Compound, Symmetry, Functional, Result
EuAu2(SO4)4, C2/m, r²SCAN, average volume of europium atoms by Bader partitioning 16.6 Å^3; average volume of gold atoms by Bader partitioning 20.0 Å^3; average volume of sulfur atoms by Bader partitioning 3.6 Å^3; average volume of oxygen atoms by Bader partitioning 14.9 Å^3
Nb3Au, Cmmm, r²SCAN, imaginary part of the interband dielectric function at 3 eV 17; imaginary part of the interband dielectric function at 5 eV 14